Calculated properties

formula & space group & theory & remark & net moment [μB per atom] \\
\hline
vanadyl phosphate (VO(PO$_4$)) & No. 40 & r2SCAN meta-GGA & - & 0.00 \\
CO2 & P212121 & optB86b-vdW & - & 0.00 \\
FrFe2Cl7 & P2/c & r2SCAN+U & - & 0.00 \\
BP$_5$Si$_3$ & No. 4 & r2SCAN+rVV10 & - & 0.00 \\
NbPd$_2$Se$_5$Y & No. 14 & r2SCAN+rVV10 & the magnetic order is undecided & 0.00 \\
LiO$_4$TiV & No. 63 & r2SCAN meta-GGA & - & 0.00 \\
BaHg3Sc2Ru2O12 & Pn-3 & r2SCAN+rVV10 & - & 0.00 \\
Be$_2$F$_4$Li$_3$O$_4$P & No. 81 & r2SCAN meta-GGA & - & 0.00 \\